{"compound": "tungsten adatom on zinc (0001)", "method": "r2SCAN+rVV10", "shortest adatom–Zn bond length at the global-minimum site [angstrom]": 2.37, "vertical distance above the outermost atom of the clean surface, at the minimum-energy site [angstrom]": 1.53, "Bader partial charge at the energetically preferred site [e]": 0.03, "Hirshfeld spin moment (absolute value) of the adsorbed atom at its global-minimum adsorption site [Bohr magnetons]": 1.76}